In4SiO8 (C2/m) by HSE06 => K_0 99 GPa
BiCuO₂ (#12) by PBEsol => theoretical electronic band gap 0.61 eV
Zn₄O₃S (#121), 4 GPa by r²SCAN (remark: without LO-TO splitting) => highest Γ-point phonon frequency 524 1/cm
ScLuSi₂O₇ (#5) by r²SCAN => polycrystalline shear wave velocity 3.846 km s⁻¹, Debye temperature (elastic) 558.7 K
Ba2SrO3 (Cmcm) by rigid-ion Morse (force field) => volume per atom 19.6 Å^3/atom
HgZrSe₂ (#160) by PBEsol => minimum optical phonon frequency ω_min at the Γ point (imaginary modes negative) 17.63 1/cm
Sn₂GaAlBa (#119), with the lattice vectors of BaMgGaSn₂ by SCAN+rVV10 => density of states within about 0.2 eV of the Fermi energy 0.348 states/eV per atom
AlCr (#63) by HSE06 (remark: doubtful: it relaxed to a cell whose proportions differ from the given one's by over 8%) => volume per atom 16.7 Å^3/atom
LaBa₃O₄ (#12) by LDA => density of states within about 0.4 eV of the Fermi energy 0.235 states/eV per atom
WTaS₂Se₂ (#156), (0001)-plane biaxial strain: +3% by rVV10 => density of states within about 0.2 eV of the Fermi energy 0.492 states/eV per atom, E_strain 24.56 meV/atom, mean biaxial stress (tension positive) 6.062 GPa
PdAuIn2 (P4/mmm), at 15 GPa by HSE06 => volume per atom 16.8 Å^3/atom
Mg2In3 (R-3m) by PET-OMat-S (machine-learned potential) => minimum optical phonon frequency ω_min at the Γ point (imaginary modes negative) 33.20 1/cm